Calculated properties

| Formula | Space group | Case | Functional | Remark | Result |
|---|---|---|---|---|---|
| (0001)-oriented β-Si3N4 with surface concentrations of 6.0 × 10¹⁴ NH2/cm² and 6.0 × 10¹⁴ NH/cm² | - | C atom (in C8H8O2Ru; bonded to H, 2 C and Ru; C-C 1.42 to 1.43 Å, C-Ru 2.16 Å; one of 2 alike) of the adsorbed product of the step Ru(chd)(CO)3 → Ru(chd)(CO)2* + CO (chd = 1,3-cyclohexadiene), coverage 0.67 per nm² | HSE06 ΔSCF on r2SCAN+rVV10 geometries | not checked against measurements; the product may have lower forms | core-level C 1s binding-energy shift (relative to C bonded to H, 2 C and Ru in gaseous Ru(chd)(CO)3, C-C 1.43 to 1.51 Å, C-Ru 2.22 Å) -1.15 eV |
| H3PO4-promoted Si–N hydrolysis of the silicon nitride model cluster SiF3-NHSi(OH)3 in water | - | 3 further explicit waters, etchant at 1 mol/L, associative path | r2SCAN-D4/SMD//B3LYP-D4 | this method missed its lab check; the change with temperature is unreliable; ωB97M-V's Si-N barriers are far below those from measured etch rates | log10 of the Eyring rate per bond in s⁻¹ (80 °C, 1 mol/L of etchant) 4.3; log10 of the Eyring rate per bond in s⁻¹ (160 °C, 1 mol/L of etchant) 5.8 |
| adsorbed HCOOH on chd-precovered (1.9 nm⁻²) Ru(0001) | - | 1.59 nm² cell, chd: 1,3-cyclohexadiene | rev-vdW-DF2 | this method missed its lab check on clean surfaces | adsorption energy (negative if bound) -0.78 eV |
| gaseous Ga(CF3)2 | - | name: bis(trifluoromethyl)gallium | G0W0@ωB97X-D3(BJ)//ωB97X-D3(BJ) | not checked against measurements | binding energy of occupied level 7 (counted from the highest, with levels of like energy grouped) 15.8 eV; binding energy of occupied level 8 (counted from the highest, with levels of like energy grouped) 16.8 eV; binding energy of occupied level 9 (counted from the highest, with levels of like energy grouped) 19.1 eV; binding energy of occupied level 10 (counted from the highest, with levels of like energy grouped) 19.9 eV; binding energy of occupied level 11 (counted from the highest, with levels of like energy grouped) 20.0 eV; binding energy of occupied level 12 (counted from the highest, with levels of like energy grouped) 20.0 eV |
| diamond (Fd-3m) with Al on 0.781% of the C sites (1.4×10²¹ cm⁻³) | - | periodic array of neutral dopants, at the undoped r2SCAN lattice, no spin-orbit coupling | HSE06 on r2SCAN geometries | not checked against measurements; its carriers are neither clearly free nor bound | shift of the conduction band edge on doping (aligned at the host's cores) 0.035 eV; spectral weight kept by the conduction band edge 97 %; share of the conduction band edge on Al 1.4 % |
| single F adatom on the Ni(100) surface | - | - | RPBE | the same calculation in r2SCAN+rVV10 missed its lab check on barriers | hopping diffusion barrier in the easiest direction 0.150 eV |
| amorphous 1:1:2 indium-gallium-zinc oxide | - | 18 In atoms, defect-free, quenched sample 8 | r2SCAN meta-GGA | such values missed their lab check, which had only other elements; a learned potential made the glass | mean size of the quadrupole coupling C_Q of ¹¹⁵In (over all) 206 MHz; mean size of the quadrupole coupling C_Q of ¹¹⁵In (over the 8 bonded to 5 O) 213 MHz; mean size of the quadrupole coupling C_Q of ¹¹⁵In (over the 8 bonded to 6 O) 173 MHz |
| Si0.5Ge0.5(100) 2×1 with a single F bonded to each dimer atom | - | etch step F2(g) → F (on a further Ge) + F (on a further Si), with the surface's Ge-Si parted (the first reaction of F2 near the Si-Ge back bond of (*Ge)SiF3; once the site has reacted with 2 F2), near the site: one Ge atom starts bonded to Si at 2.36, Ge at 2.43, Ge at 2.44, Ge at 2.45 Å, 1.22 nm² cell | r2SCAN+rVV10 | one random arrangement of the alloy; the saddle may be that of another motion | F-F distance at the transition state (a bond that the reaction breaks) 1.40 Å; lower bound on the transition state's imaginary frequency 48 cm-1 |
| amorphous In-Ga oxide (In:Ga = 1:2) | - | H atom (neighbours Ga at 1.72 Å (which has 4 O), In at 2.01 Å (5 O); nearest O at 2.52 and 2.53 Å) at an O vacancy holding one H (charge +1; as H on metal; the missing O was bonded to 1 In and 2 Ga; nearest metals Ga at 1.9 Å, In at 2.3 Å, Ga at 2.5 Å, Ga at 2.8 Å and Ga at 3.5 Å) | LAK on r2SCAN geometries | such values missed their lab check, which had only other elements; a learned potential made the glass | quadrupole coupling C_Q of ²H 0.056 MHz; field-gradient asymmetry η 0.22 |
| monoclinic zirconium oxide | P21/c | Al-C pair (Al_Zr–C_O), charge +2, spin 1/2, on the O site with 3 Zr at a mean 2.09 Å, about C1 symmetry, nucleus: O with 1 Al at 1.88 Å and 3 Zr at 2.19 to 2.30 Å, 2.72 Å from the atom with the most spin | DD-PBE0 on HSE06 geometries | - | isotropic ¹⁷O hyperfine coupling a -7.91 MHz; axial ¹⁷O hyperfine coupling b (A∥ = a + 2b) -2.23 MHz; net spin on the atom (in its Voronoi cell) 0.014 electrons |
| 4H-silicon carbide | - | vanadium at the Si position adjacent to a vacancy on the C sublattice, on the hexagonal site of C and the hexagonal site of Si, net spin 1 μB at charge 0 and 0 μB at charge -1 | HISS | the spin is unsure; such values missed their lab check | emission width at 0 K (electron capture at charge 0) 0.41 eV |
| the reaction NO* → N* + O* on Al/Cu-terminated θ-CuAl2(101) | - | - | rev-vdW-DF2 | - | N-O distance in the transition state (breaking bond) 1.75 Å; magnitude of the transition state's imaginary frequency (rigid slab) 447 cm-1; net Bader charge on the adsorbate in the transition state -2.70 e; zero-point correction to the forward barrier -0.03 eV |
| w-aluminum nitride | - | Be-Hf pair (Be_Al–Hf_Al), charge -1, spin 1/2, about C1 symmetry, nucleus: Al with 4 N at 1.87 to 1.90 Å, 5.41 Å from the atom with the most spin | HSE06 hybrid DFT | the isotropic part lacks core polarization | isotropic ²⁷Al hyperfine coupling a 20.0 MHz; axial ²⁷Al hyperfine coupling b (A∥ = a + 2b) 0.94 MHz |
| an extra Sr atom in phosphosilicate glass with one P to eight Si | - | mean over cells' lowest sites | HSE06 on r2SCAN geometries | not checked against measurements; the glass is a bond-switching model; a charge between them is left out, as it didn't stay on the guest | transition level above valence band (+2/0) 4.21 eV |
| amorphous 3:2:1 indium-gallium-zinc oxide | - | Ga atom (bonded to 5 O; 2.65 Å from the defect) at an O vacancy (charge 0; the missing O was bonded to 1 In, 2 Ga and 1 Zn; nearest metals In at 1.6 Å, Ga at 1.6 Å, Ga at 2.7 Å, Zn at 3.1 Å and Ga at 3.2 Å) | HSE06 on r2SCAN geometries | such values missed their lab check; a learned potential made the glass; the structure isn't a minimum in HSE06 | quadrupole coupling C_Q of ⁷¹Ga 28.2 MHz |
| adsorbate-free Ag(111) surface | - | ordered monolayer of the thiol C11H24OS (R-SH → RS* + ½ H2, R = 11-hydroxyundecyl), 4.63 molecules per nm², 1 per cell | rev-vdW-DF2 | without the metal adatoms that real thiolates bind | number of gauche bonds in the tails 0 per cell; mean number of bonds to the surface 2 per molecule; mean bond length from the molecule's S to the surface's Ag 2.53 Å |